Q: What does r²SCAN give for the 197Au Mössbauer spectrum of La2PdAu [Pmc21]?
A: The QS(Au) is -1.80 mm/s, the V_zz(Au) is -15.6 ×10²¹ V/m² and the asymmetry parameter η of the Au EFG tensor is 0.72.

Q: What does r²SCAN give for the 197Au Mössbauer spectrum of Mg₄RhPd₂Au [R3̄m, rhombohedral]?
A: The QS(Au) is 0.25 mm/s, the V_zz(Au) is 2.35 ×10²¹ V/m² and the asymmetry parameter η of the Au EFG tensor is 0.00.

Q: What does r²SCAN give for the 197Au Mössbauer spectrum of ScTi₂AuN [P4/mmm, tetragonal]?
A: The QS(Au) is -0.29 mm/s, the V_zz(Au) is -2.72 ×10²¹ V/m² and the asymmetry parameter η of the Au EFG tensor is 0.28.

Task: estimate the r²SCAN result for the 197Au Mössbauer spectrum of PdCu₂AgAu [C2/m, monoclinic].
Answer: QS(Au) 0.58 mm/s, V_zz(Au) 5.15 ×10²¹ V/m² and asymmetry parameter η of the Au EFG tensor 0.58

Q: What does r2SCAN+rVV10 give for the 193Ir Mössbauer spectrum of IrBrCl₃ [Cc, monoclinic]?
A: The QS(Ir) is -2.10 mm/s, the V_zz(Ir) is -13.4 ×10²¹ V/m² and the asymmetry parameter η of the Ir EFG tensor is 0.31.

Q: What does r²SCAN give for the 193Ir Mössbauer spectrum of Ca₂NiIrO₆ [C2/m, monoclinic]?
A: The QS(Ir) is 0.43 mm/s, the V_zz(Ir) is 2.51 ×10²¹ V/m² and the asymmetry parameter η of the Ir EFG tensor is 0.85.

Q: What does r²SCAN give for the 193Ir Mössbauer spectrum of ScRh₆Ir [P4/mmm, tetragonal]?
A: The QS(Ir) is 1.20 mm/s, the V_zz(Ir) is 7.75 ×10²¹ V/m² and the asymmetry parameter η of the Ir EFG tensor is 0.00.

Task: estimate the r²SCAN result for the 197Au Mössbauer spectrum of Au₂InGaO₆ [C2/c, monoclinic].
Answer: QS(Au) 1.04 mm/s, V_zz(Au) 9.35 ×10²¹ V/m² and asymmetry parameter η of the Au EFG tensor 0.52

Q: What does r²SCAN give for the 193Ir Mössbauer spectrum of Y₃IrSi₂ [Pnma, orthorhombic]?
A: The QS(Ir) is 6.18 mm/s, the V_zz(Ir) is 40.0 ×10²¹ V/m² and the asymmetry parameter η of the Ir EFG tensor is 0.10.

Q: What does r2SCAN+rVV10 give for the 197Au Mössbauer spectrum of Rh₃Au₂Bi₈ [Cmmm, orthorhombic]?
A: The QS(Au) is 0.38 mm/s, the V_zz(Au) is 3.54 ×10²¹ V/m² and the asymmetry parameter η of the Au EFG tensor is 0.20.

Q: What does r²SCAN give for the 193Ir Mössbauer spectrum of BaIrIn3 [I4mm]?
A: The QS(Ir) is 0.43 mm/s, the V_zz(Ir) is 2.76 ×10²¹ V/m² and the asymmetry parameter η of the Ir EFG tensor is 0.00.

Task: estimate the r²SCAN result for the 197Au Mössbauer spectrum of MgAg2Au2 [C2/m].
Answer: QS(Au) -0.78 mm/s, V_zz(Au) -6.67 ×10²¹ V/m² and asymmetry parameter η of the Au EFG tensor 0.81

Q: What does r²SCAN give for the 197Au Mössbauer spectrum of Ca₄PdAu [P4/mmm, tetragonal]?
A: The QS(Au) is -0.36 mm/s, the V_zz(Au) is -3.37 ×10²¹ V/m² and the asymmetry parameter η of the Au EFG tensor is 0.00.

Q: What does r2SCAN+rVV10 give for the 197Au Mössbauer spectrum of Ba₆AuAs₂N [P2₁/c, monoclinic]?
A: The QS(Au) is -3.84 mm/s, the V_zz(Au) is -35.9 ×10²¹ V/m² and the asymmetry parameter η of the Au EFG tensor is 0.25.

Task: estimate the r²SCAN result for the 197Au Mössbauer spectrum of CaAgAu₂ [Cmcm, orthorhombic].
Answer: QS(Au) 0.95 mm/s, V_zz(Au) 8.97 ×10²¹ V/m² and asymmetry parameter η of the Au EFG tensor 0.04

Task: estimate the r²SCAN result for the 197Au Mössbauer spectrum of Sc₅Au₂In₄ [Pbam, orthorhombic].
Answer: QS(Au) 1.62 mm/s, V_zz(Au) 15.2 ×10²¹ V/m² and asymmetry parameter η of the Au EFG tensor 0.21